Calculated properties

A (100)-oriented surface of SnLaMg (P4/nmm, no. 129) (13.8 Å film) was studied in r2SCAN meta-GGA, where its average nearest-neighbor distance equals 3.059 angstrom, its distance between the top and bottom atomic planes of the slab equals 12.08 angstrom and its minimum interatomic distance equals 2.871 angstrom.

Within r2SCAN+D3(BJ), Ta$_2$PtTe$_6$ (P$\bar{1}$, no. 2) is found to have an a-axis lattice constant of 3.673 angstrom, a lattice constant b of 8.057 angstrom, a c of 8.763 angstrom, a ρ$_{calc}$ of 8.993 g cm⁻³, an average nearest-neighbor distance of 2.721 angstrom and an average distance from Pt to its 6 nearest neighbors of 2.676 angstrom.